Simulation summary

With r2SCAN+U+rVV10, we obtain for triclinic Ag6CuCl8 (space group P-1, #2) an E_form of -0.60 eV/atom.
Calculations on triclinic Eu(H2PO4)2·H2O (space group P-1, #2) with r2SCAN+rVV10 yield an E_form of -1.92 eV/atom.
With r2SCAN meta-GGA, we obtain for V2Co12P7 (space group P-6) an E_form of -0.55 eV/atom.
With r2SCAN meta-GGA, we obtain for orthorhombic CuZrTiSe4 (space group Imma, #74) an E_form of -1.20 eV/atom.
Calculations on orthorhombic ErNiC2 (space group Amm2, #38) with r2SCAN meta-GGA yield an E_form of -0.47 eV/atom.
With r2SCAN meta-GGA, we obtain for orthorhombic Cu2SbAs (space group Amm2, #38) an E_form of 0.09 eV/atom.
Calculations on tetragonal TaCrP (space group P4/nmm, #129) with r2SCAN meta-GGA yield an E_form of -0.62 eV/atom.
With r2SCAN+rVV10, we obtain for triclinic C7H12O10PbS (space group P-1, #2) an E_form of -0.83 eV/atom.
With r2SCAN+rVV10, we obtain for triclinic RbRuH2Cl8 (space group P-1, #2) an E_form of -0.98 eV/atom.
Calculations on NaAlH3 (space group Imm2) with r2SCAN meta-GGA yield an E_form of -0.16 eV/atom.
Calculations on Ba3Sb (space group Pnma) with r2SCAN+rVV10 yield an E_form of -0.80 eV/atom.
Calculations on monoclinic BaHgBr6 (space group P2/m, #10) with r2SCAN+rVV10 yield an E_form of -1.09 eV/atom.